compound, symmetry, functional, result, lab value
lithium aluminum hexahydride, R-3, Boltzmann equation in r²SCAN, "relative coherence contribution to the lattice thermal conductivity at 300 K (r2SCAN) 9.76 %; κL,max/κL,min at 300 K (r2SCAN, BTE) 1.00; smallest eigenvalue of the κL tensor at 300 K (r2SCAN-BTE) 6.89 W/m-K; mean relative phonon linewidth at 300 K (r2SCAN) 5.4 %; average lattice thermal conductivity at 300 K from the Boltzmann transport equation with r2SCAN 6.90 W/m-K", -
Ca2AgCoN2, Pmmm, Boltzmann equation in r²SCAN, relative coherence contribution to the lattice thermal conductivity at 300 K (r2SCAN) 4.10 %; mean relative phonon linewidth at 300 K (r2SCAN) 3.4 %, -
Mg2OS, Pmmn, Boltzmann equation in r²SCAN, "relative coherence contribution to the lattice thermal conductivity at 300 K (r2SCAN) 4.52 %; κL,max/κL,min at 300 K (r2SCAN, BTE) 1.92; smallest eigenvalue of the κL tensor at 300 K (r2SCAN-BTE) 6.26 W/m-K; mean relative phonon linewidth at 300 K (r2SCAN) 1.7 %; average lattice thermal conductivity at 300 K from the Boltzmann transport equation with r2SCAN 8.78 W/m-K", -
SrBe3O4, P-62c, Boltzmann equation in r²SCAN, "relative coherence contribution to the lattice thermal conductivity at 300 K (r2SCAN) 5.13 %; κL,max/κL,min at 300 K (r2SCAN, BTE) 1.05; smallest eigenvalue of the κL tensor at 300 K (r2SCAN-BTE) 9.04 W/m-K; mean relative phonon linewidth at 300 K (r2SCAN) 1.8 %; average lattice thermal conductivity at 300 K from the Boltzmann transport equation with r2SCAN 9.31 W/m-K", -
Li8TiO6, P63cm, Boltzmann equation in r²SCAN, "relative coherence contribution to the lattice thermal conductivity at 300 K (r2SCAN) 12.9 %; κL,max/κL,min at 300 K (r2SCAN, BTE) 1.01; smallest eigenvalue of the κL tensor at 300 K (r2SCAN-BTE) 6.25 W/m-K; mean relative phonon linewidth at 300 K (r2SCAN) 2.8 %; average lattice thermal conductivity at 300 K from the Boltzmann transport equation with r2SCAN 6.28 W/m-K", -
calcium magnesium metasilicate diopside, -, Boltzmann equation in r²SCAN, "relative coherence contribution to the lattice thermal conductivity at 300 K (r2SCAN) 7.20 %; κL,max/κL,min at 300 K (r2SCAN, BTE) 1.82; smallest eigenvalue of the κL tensor at 300 K (r2SCAN-BTE) 5.81 W/m-K; mean relative phonon linewidth at 300 K (r2SCAN) 1.3 %; average lattice thermal conductivity at 300 K from the Boltzmann transport equation with r2SCAN 7.74 W/m-K", "thermal conductivity 4.27 W/(m K) (diopside, 293 K)"
BaDyCuTe3, Cmcm, Boltzmann equation in r²SCAN, "relative coherence contribution to the lattice thermal conductivity at 300 K (r2SCAN) 10.01 %; κL,max/κL,min at 300 K (r2SCAN, BTE) 2.48; smallest eigenvalue of the κL tensor at 300 K (r2SCAN-BTE) 0.81 W/m-K; mean relative phonon linewidth at 300 K (r2SCAN) 2.9 %; average lattice thermal conductivity at 300 K from the Boltzmann transport equation with r2SCAN 1.30 W/m-K", -
MgBe2Se3, Cc, Boltzmann equation in r²SCAN, "relative coherence contribution to the lattice thermal conductivity at 300 K (r2SCAN) 0.97 %; κL,max/κL,min at 300 K (r2SCAN, BTE) 1.06; smallest eigenvalue of the κL tensor at 300 K (r2SCAN-BTE) 18.99 W/m-K; mean relative phonon linewidth at 300 K (r2SCAN) 0.6 %; average lattice thermal conductivity at 300 K from the Boltzmann transport equation with r2SCAN 19.43 W/m-K", -